Simulation summary

GGA-PBEsol predicts that Ge4 Hf2 Mn3 (space group Fmmm) has a V/N of 15 Å3/atom.